{"compound": "gas-phase dissociation Mg(OH)(OiPr)⁺ → Mg(OiPr)⁺ (rearranged) + OH", "method": "ωB97M-V//ωB97X-D3(BJ)", "remark": "not checked against measurements", "dissociation energy (T = 0 K) [eV]": 2.80}
{"compound": "Ga2O3 in the amorphous phase", "system": "O atom (neighbours Ga at 1.88 Å (which has 5 O), Ga at 1.94 Å (5 O), Ga at 1.96 Å (5 O); 2.52 Å from the defect) at interstitial H (charge -1; as H on metal; nearest metals Ga at 1.6 Å, Ga at 2.1 Å, Ga at 2.8 Å, Ga at 2.8 Å and Ga at 3.5 Å)", "method": "DFT-r2SCAN", "remark": "not checked against measurements; a learned potential made the glass; usually not the lowest form at this charge; without the cell's charged background, about 0.2 eV higher per unit of positive charge; with the core hole its sign may differ", "initial-state oxygen 1s core-electron binding energy minus its mean value in the film without defects [eV]": -0.67, "ΔEB(O 1s, initial state) with respect to the same site in the defect-free cell [eV]": -0.58}